Relaxed structures from a DFT study of the etch step (*Si)3CH + Cl(g) → (*Si)3C• + HCl(g) (Cl• taking H) on 4H-SiC(000-1), with one H on each top C atom

They can include metastable forms and reference structures, such as a clean host or a free molecule. Learned potentials proposed many of the starting structures, and made any amorphous part.

A slab (C48H24Si48), relaxed in r2SCAN+rVV10 with the first 36 atoms held:
120
Lattice="10.6518 0 0 -5.3259 9.2248 0 0 0 25" pbc="T T F"
H 0 0 6
H 5.326 0 6
H 2.663 1.537 6
H 7.989 1.537 6
H 0 3.075 6
H 5.326 3.075 6
H -2.663 4.612 6
H 2.663 4.612 6
H 0 6.15 6
H 5.326 6.15 6
H -2.663 7.687 6
H 2.663 7.687 6
Si 0 0 7.491
Si 5.326 0 7.491
Si 2.663 1.537 7.491
Si 7.989 1.537 7.491
Si 0 3.075 7.491
Si 5.326 3.075 7.491
Si -2.663 4.612 7.491
Si 2.663 4.612 7.491
Si 0 6.15 7.491
Si 5.326 6.15 7.491
Si -2.663 7.687 7.491
Si 2.663 7.687 7.491
C 3.551 0 8.114
C 8.877 0 8.114
C 0.888 1.537 8.114
C 6.214 1.537 8.114
C -1.775 3.075 8.114
C 3.551 3.075 8.114
C 0.888 4.612 8.114
C 6.213 4.612 8.114
C -1.775 6.15 8.114
C 3.551 6.15 8.114
C -4.438 7.687 8.114
C 0.888 7.687 8.114
Si 3.551 0 10.005
Si 8.876 0 10.005
Si 0.888 1.537 10.005
Si 6.213 1.537 10.005
Si -1.776 3.075 10.005
Si 3.551 3.075 10.005
Si 0.888 4.612 10.005
Si 6.214 4.612 10.005
Si -1.775 6.15 10.005
Si 3.551 6.15 10.005
Si -4.438 7.687 10.005
Si 0.888 7.687 10.005
C 0 0 10.639
C 5.326 0 10.639
C 2.663 1.537 10.639
C 7.989 1.537 10.639
C 0 3.075 10.639
C 5.326 3.075 10.639
C -2.663 4.612 10.639
C 2.663 4.612 10.639
C 0 6.15 10.639
C 5.326 6.15 10.639
C -2.663 7.687 10.639
C 2.663 7.687 10.639
Si 0 0 12.523
Si 5.326 0 12.523
Si 2.663 1.537 12.523
Si 7.989 1.537 12.523
Si 0 3.075 12.523
Si 5.326 3.075 12.523
Si -2.663 4.612 12.523
Si 2.663 4.612 12.523
Si 0 6.15 12.523
Si 5.326 6.15 12.523
Si -2.663 7.687 12.523
Si 2.663 7.687 12.523
C 1.775 0 13.153
C 7.101 0 13.153
C -0.888 1.537 13.153
C 4.438 1.537 13.153
C 1.775 3.075 13.153
C 7.101 3.075 13.153
C -0.888 4.612 13.153
C 4.438 4.612 13.153
C -3.551 6.15 13.153
C 1.775 6.15 13.153
C -0.888 7.687 13.153
C 4.438 7.687 13.153
Si 1.775 0 15.044
Si 7.101 0 15.044
Si -0.888 1.537 15.044
Si 4.438 1.537 15.044
Si 1.775 3.075 15.044
Si 7.101 3.075 15.044
Si -0.888 4.612 15.044
Si 4.438 4.612 15.044
Si 1.775 6.15 15.044
Si -3.551 6.15 15.044
Si -0.888 7.687 15.044
Si 4.438 7.687 15.044
C 0 0 15.641
C 5.326 0 15.641
C 2.663 1.537 15.641
C 7.989 1.537 15.641
C 0 3.075 15.641
C 5.326 3.075 15.641
C -2.663 4.612 15.641
C 2.663 4.612 15.641
C 0 6.15 15.641
C 5.326 6.15 15.641
C -2.663 7.687 15.641
C 2.663 7.687 15.641
H 0 0 16.742
H 5.326 0 16.742
H 2.663 1.537 16.742
H 7.989 1.537 16.742
H -0.001 3.075 16.742
H 5.326 3.075 16.742
H -2.663 4.612 16.742
H 2.663 4.612 16.742
H 0 6.15 16.742
H 5.326 6.15 16.742
H -2.663 7.687 16.742
H 2.663 7.687 16.742

A slab (C48ClH24Si48, net moment 1 μB), relaxed in r2SCAN+rVV10 with the first 36 atoms held:
121
Lattice="10.6518 0 0 -5.3259 9.2248 0 0 0 25" pbc="T T F"
H 0 0 6
H 5.326 0 6
H 2.663 1.537 6
H 7.989 1.537 6
H 0 3.075 6
H 5.326 3.075 6
H -2.663 4.612 6
H 2.663 4.612 6
H 0 6.15 6
H 5.326 6.15 6
H -2.663 7.687 6
H 2.663 7.687 6
Si 0 0 7.491
Si 5.326 0 7.491
Si 2.663 1.537 7.491
Si 7.989 1.537 7.491
Si 0 3.075 7.491
Si 5.326 3.075 7.491
Si -2.663 4.612 7.491
Si 2.663 4.612 7.491
Si 0 6.15 7.491
Si 5.326 6.15 7.491
Si -2.663 7.687 7.491
Si 2.663 7.687 7.491
C 3.551 0 8.114
C 8.877 0 8.114
C 0.888 1.537 8.114
C 6.214 1.537 8.114
C -1.775 3.075 8.114
C 3.551 3.075 8.114
C 0.888 4.612 8.114
C 6.213 4.612 8.114
C -1.775 6.15 8.114
C 3.551 6.15 8.114
C -4.438 7.687 8.114
C 0.888 7.687 8.114
Si 3.551 -0.001 10.006
Si 8.877 -0.001 10.006
Si 0.888 1.537 10.006
Si 6.214 1.537 10.006
Si -1.775 3.074 10.006
Si 3.551 3.074 10.006
Si 0.888 4.612 10.006
Si 6.214 4.612 10.006
Si -1.775 6.149 10.006
Si 3.551 6.149 10.006
Si -4.438 7.686 10.006
Si 0.888 7.687 10.006
C 0 0.001 10.642
C 5.326 0.002 10.641
C 2.662 1.538 10.642
C 7.989 1.538 10.64
C 0 3.075 10.64
C 5.325 3.076 10.641
C -2.664 4.613 10.639
C 2.663 4.613 10.64
C 0 6.151 10.639
C 5.324 6.151 10.641
C -2.664 7.689 10.64
C 2.663 7.689 10.641
Si 2.664 1.536 12.528
Si 7.99 1.535 12.527
Si 0.001 3.074 12.527
Si 5.328 3.072 12.527
Si -2.661 4.609 12.526
Si 2.665 4.61 12.527
Si 0.002 6.146 12.526
Si 5.328 6.147 12.527
Si -2.661 7.685 12.526
Si 2.665 7.684 12.527
Si -5.325 9.223 12.528
Si 0.002 9.222 12.527
C 1.775 0.001 13.16
C 7.101 0 13.158
C -0.888 1.538 13.158
C 4.437 1.538 13.159
C 1.775 3.076 13.158
C 7.1 3.074 13.153
C -0.888 4.613 13.15
C 4.438 4.613 13.158
C -3.552 6.153 13.154
C 1.777 6.15 13.153
C -0.889 7.69 13.154
C 4.438 7.688 13.159
Si 1.773 0.004 15.059
Si 7.097 0.007 15.056
Si 4.434 1.544 15.056
Si -0.891 1.551 15.057
Si 1.765 3.085 15.057
Si 7.1 3.087 15.053
Si -0.895 4.626 15.054
Si 4.434 4.619 15.056
Si -3.55 6.155 15.052
Si 1.764 6.156 15.053
Si -0.892 7.689 15.053
Si 4.434 7.693 15.056
C -0.003 0.005 15.648
C 5.322 0.001 15.646
C 2.66 1.542 15.648
C 7.986 1.542 15.646
C -0.005 3.083 15.644
C 5.324 3.078 15.646
C 2.661 4.617 15.646
C 7.982 4.616 15.628
C 0 6.157 15.629
C 5.327 6.153 15.646
C -2.664 7.688 15.648
C 2.661 7.69 15.646
H -0.002 0.005 16.748
H 2.659 1.542 16.748
H 7.99 1.557 16.746
H -0.032 3.129 16.745
H 5.333 3.081 16.746
H -2.629 4.649 16.733
H 2.647 4.621 16.746
H -0.049 6.135 16.734
H 5.343 6.149 16.747
H -2.647 7.661 16.748
H 2.655 7.684 16.746
H -0.008 9.21 16.747
Cl -1.216 5.144 18.602

A slab (C48ClH24Si48, net moment 0.4 μB), relaxed in r2SCAN+rVV10 with the first 36 atoms held:
121
Lattice="10.6518 0 0 -5.3259 9.2248 0 0 0 25" pbc="T T F"
H 0 0 6
H 5.326 0 6
H 2.663 1.537 6
H 7.989 1.537 6
H 0 3.075 6
H 5.326 3.075 6
H -2.663 4.612 6
H 2.663 4.612 6
H 0 6.15 6
H 5.326 6.15 6
H -2.663 7.687 6
H 2.663 7.687 6
Si 0 0 7.491
Si 5.326 0 7.491
Si 2.663 1.537 7.491
Si 7.989 1.537 7.491
Si 0 3.075 7.491
Si 5.326 3.075 7.491
Si -2.663 4.612 7.491
Si 2.663 4.612 7.491
Si 0 6.15 7.491
Si 5.326 6.15 7.491
Si -2.663 7.687 7.491
Si 2.663 7.687 7.491
C 3.551 0 8.114
C 8.877 0 8.114
C 0.888 1.537 8.114
C 6.214 1.537 8.114
C -1.775 3.075 8.114
C 3.551 3.075 8.114
C 0.888 4.612 8.114
C 6.213 4.612 8.114
C -1.775 6.15 8.114
C 3.551 6.15 8.114
C -4.438 7.687 8.114
C 0.888 7.687 8.114
Si 8.878 -0.001 10.006
Si 0.889 1.536 10.006
Si 6.215 1.537 10.006
Si -1.774 3.074 10.006
Si 3.551 3.074 10.006
Si 0.888 4.611 10.006
Si 6.214 4.611 10.006
Si -1.774 6.148 10.006
Si 3.551 6.149 10.006
Si -4.437 7.686 10.006
Si 0.889 7.686 10.006
Si -1.774 9.224 10.006
C 0 0 10.641
C 5.326 0.001 10.641
C 2.663 1.537 10.641
C 7.988 1.538 10.64
C 0 3.075 10.64
C 5.325 3.075 10.641
C -2.664 4.613 10.64
C 2.663 4.613 10.64
C 0 6.151 10.64
C 5.325 6.15 10.641
C -2.663 7.688 10.64
C 2.663 7.688 10.641
Si 2.665 1.535 12.527
Si 7.992 1.534 12.527
Si 0.002 3.073 12.527
Si 5.329 3.072 12.527
Si -2.659 4.609 12.527
Si 2.666 4.609 12.527
Si 0.002 6.145 12.527
Si 5.329 6.146 12.527
Si -2.66 7.684 12.526
Si 2.666 7.683 12.527
Si -5.323 9.222 12.527
Si 0.003 9.221 12.527
C 1.775 0 13.159
C 7.101 0 13.159
C -0.888 1.536 13.155
C 4.438 1.537 13.158
C 1.777 3.075 13.156
C 7.101 3.074 13.155
C -0.887 4.612 13.151
C 4.439 4.612 13.159
C 1.777 6.15 13.155
C -3.551 6.151 13.155
C -0.888 7.688 13.155
C 4.439 7.687 13.158
Si 1.772 0.003 15.057
Si 7.098 0.006 15.057
Si -0.89 1.549 15.055
Si 4.434 1.542 15.056
Si 1.765 3.082 15.055
Si 7.101 3.085 15.055
Si -0.892 4.618 15.057
Si 4.433 4.617 15.057
Si -3.55 6.15 15.055
Si 1.765 6.153 15.055
Si -0.89 7.686 15.054
Si 4.434 7.692 15.056
C -0.002 0.003 15.646
C 5.324 0.001 15.646
C 2.661 1.54 15.646
C 7.988 1.54 15.646
C -0.001 3.075 15.637
C 5.326 3.076 15.646
C 2.66 4.614 15.646
C 7.986 4.614 15.634
C 0 6.153 15.634
C 5.326 6.152 15.646
C -2.663 7.687 15.646
C 2.661 7.688 15.646
H -0.003 0.011 16.747
H 2.657 1.543 16.747
H 7.998 1.558 16.747
H -0.028 3.123 16.739
H 5.335 3.079 16.747
H -2.611 4.615 16.738
H 2.64 4.614 16.747
H -0.029 6.107 16.738
H 5.334 6.149 16.746
H -2.652 7.667 16.747
H 2.656 7.683 16.746
H -0.003 9.218 16.746
Cl -0.917 4.686 18.591

A slab (C48H23Si48, net moment 1 μB), relaxed in r2SCAN+rVV10 with the first 36 atoms held:
119
Lattice="10.6518 0 0 -5.3259 9.2248 0 0 0 25" pbc="T T F"
H 0 0 6
H 5.326 0 6
H 2.663 1.537 6
H 7.989 1.537 6
H 0 3.075 6
H 5.326 3.075 6
H -2.663 4.612 6
H 2.663 4.612 6
H 0 6.15 6
H 5.326 6.15 6
H -2.663 7.687 6
H 2.663 7.687 6
Si 0 0 7.491
Si 5.326 0 7.491
Si 2.663 1.537 7.491
Si 7.989 1.537 7.491
Si 0 3.075 7.491
Si 5.326 3.075 7.491
Si -2.663 4.612 7.491
Si 2.663 4.612 7.491
Si 0 6.15 7.491
Si 5.326 6.15 7.491
Si -2.663 7.687 7.491
Si 2.663 7.687 7.491
C 3.551 0 8.114
C 8.877 0 8.114
C 0.888 1.537 8.114
C 6.214 1.537 8.114
C -1.775 3.075 8.114
C 3.551 3.075 8.114
C 0.888 4.612 8.114
C 6.213 4.612 8.114
C -1.775 6.15 8.114
C 3.551 6.15 8.114
C -4.438 7.687 8.114
C 0.888 7.687 8.114
Si 3.551 0 10.005
Si 8.877 -0.001 10.005
Si 0.888 1.537 10.005
Si 6.214 1.537 10.005
Si -1.776 3.076 10.006
Si 3.55 3.075 10.005
Si 0.888 4.612 10.005
Si 6.215 4.612 10.006
Si -1.776 6.149 10.006
Si 3.55 6.15 10.005
Si -4.438 7.687 10.005
Si 0.888 7.688 10.005
C 0 0 10.64
C 5.326 0 10.64
C 2.663 1.537 10.639
C 7.989 1.537 10.638
C 0 3.074 10.638
C 5.325 3.075 10.638
C -2.663 4.612 10.643
C 2.663 4.612 10.64
C 5.325 6.15 10.638
C 0.001 6.15 10.638
C -2.663 7.688 10.638
C 2.663 7.687 10.639
Si 0 0 12.523
Si 5.326 0 12.523
Si 2.663 1.537 12.523
Si 7.989 1.534 12.521
Si 0.003 3.073 12.521
Si 5.323 3.073 12.521
Si -2.663 4.612 12.532
Si 2.663 4.612 12.523
Si 0.003 6.152 12.521
Si 5.323 6.151 12.521
Si -2.663 7.69 12.521
Si 2.663 7.687 12.523
C 7.097 3.068 13.146
C -0.879 4.612 13.146
C -3.555 6.157 13.146
C 1.775 0.001 13.153
C -0.888 1.538 13.153
C 4.437 1.536 13.153
C 1.777 3.074 13.153
C 4.439 4.612 13.153
C 1.777 6.15 13.153
C -0.888 7.687 13.153
C 4.437 7.688 13.153
C 1.775 9.223 13.153
Si 1.775 0.002 15.044
Si -0.888 1.539 15.045
Si 4.437 1.536 15.044
Si 1.777 3.074 15.044
Si 4.44 4.612 15.045
Si 1.777 6.15 15.044
Si -0.888 7.686 15.045
Si 4.437 7.689 15.044
Si 1.775 9.223 15.044
Si 7.095 3.064 15.05
Si -0.875 4.612 15.05
Si -3.557 6.161 15.05
C -2.663 4.612 15.487
C 0 0.001 15.64
C 5.326 -0.001 15.64
C 2.663 1.537 15.641
C 7.989 1.533 15.644
C 0.004 3.072 15.644
C 5.322 3.073 15.644
C 2.664 4.612 15.64
C 0.004 6.152 15.645
C 5.322 6.152 15.644
C -2.663 7.691 15.644
C 2.663 7.687 15.641
H 0 0 16.741
H 5.326 -0.001 16.741
H 2.663 1.537 16.742
H 7.99 1.531 16.745
H 0.005 3.071 16.745
H 5.32 3.072 16.745
H 2.664 4.612 16.741
H 0.005 6.154 16.745
H 5.32 6.152 16.745
H -2.662 7.694 16.745
H 2.663 7.687 16.742
